DFT results

When Rb3Cu2PdF9 (space group P-3m1, No. 164) is calculated with r2SCAN, the local magnetic moment on Cu is 0.66 μB and the local magnetic moment on Pd is -1.23 μB. When PuFeAl (space group C2/m) is calculated with r2SCAN, the local magnetic moment on Pu is 4.39 μB, the local magnetic moment on Fe is -2.09 μB and the local magnetic moment on Al is -0.03 μB. We ran r2SCAN on Mn3IrSi (space group P213) and found that its local magnetic moment on Ir is 0.06 μB and its local magnetic moment on Si is -0.05 μB. When K3NpPu3Te8 (space group R-3m, No. 166) is calculated with r²SCAN+rVV10, the local magnetic moment on Np is -3.25 μB and the local magnetic moment on Pu is 4.97 μB. We ran r²SCAN+U on gillespite I (BaFeSi4O10) and found that its local magnetic moment on Fe is 3.45 μB. When Ra2CrNpO6 (space group Fm-3m) is calculated with r²SCAN+U, the local magnetic moment on Cr is 2.49 μB and the local magnetic moment on Np is -1.81 μB. When BiCmBr6 (space group C2, No. 5) is calculated with r²SCAN+rVV10, the local magnetic moment on Cm is 6.75 μB. We ran r2SCAN on CaCoC (space group P-1, No. 2) and found that its local magnetic moment on Co is 0.24 μB. When Ti4MnAl3 (space group P4/mmm, No. 123) is calculated with r2SCAN, the local magnetic moment on Mn is -0.23 μB. When KMn(HSO4)(SO4)·2H2O (space group P1, No. 1) is calculated with r²SCAN+U, the local magnetic moment on Mn is 4.27 μB. When Y2CoGe2 (space group C2/m) is calculated with r2SCAN, the local magnetic moment on Co is 1.20 μB. When KLiPa2Se5 (space group I4/mcm, No. 140) is calculated with r²SCAN+rVV10, the local magnetic moment on Pa is 0.86 μB. When CuSeO4 (space group C2/c, No. 15) is calculated with r²SCAN+U, the local magnetic moment on Cu is 0.72 μB. Experimentally, CuSeO4 (Pnma) has an ordered moment of 0.9 μB (for Cu, 7.2 K). When VPd14Pt (space group P4/mmm, No. 123) is calculated with r2SCAN, the local magnetic moment on V is -1.71 μB and the local magnetic moment on Pt is 0.32 μB. When NiRh2O6 (space group P-31m, No. 162) is calculated with r²SCAN+U, the local magnetic moment on Ni is -1.56 μB, the local magnetic moment on Rh is 0.71 μB and the local magnetic moment on O is 0.29 μB. We ran r²SCAN+U on Ba4FePu3O12 (space group P-1) and found that its local magnetic moment on Fe is 3.39 μB. When Rb2UNpSe6 (space group Fm-3m, No. 225) is calculated with r²SCAN+rVV10, the local magnetic moment on U is 0.35 μB, the local magnetic moment on Np is 2.97 μB and the local magnetic moment on Se is -0.08 μB. When NiCo5Se8 (space group F-43m, No. 216) is calculated with r2SCAN, the local magnetic moment on Ni is -0.59 μB. When Sr2UNpO6 (space group P21/c, No. 14) is calculated with r²SCAN+U, the local magnetic moment on U is 1.66 μB and the local magnetic moment on Np is 2.62 μB. We ran r2SCAN on CuZnF6 (space group R-3, No. 148) and found that its local magnetic moment on Cu is 0.81 μB, its local magnetic moment on Zn is -0.10 μB and its local magnetic moment on F is 0.04 μB. We ran r²SCAN+U on TiP3O9 (space group Cc, No. 9) and found that its local magnetic moment on Ti is 0.73 μB. We ran r²SCAN+U on Ca2ScCrO6 (space group P21/c) and found that its local magnetic moment on Cr is 0.97 μB. We ran r²SCAN+rVV10 on La4SnSbO (space group Cmcm) and found that its local magnetic moment on Sn is -0.05 μB and its local magnetic moment on O is 0.03 μB. We ran r²SCAN+U+rVV10 on CsCuPuCl6 (space group C2, No. 5) and found that its local magnetic moment on Cu is -0.05 μB and its local magnetic moment on Pu is 3.87 μB.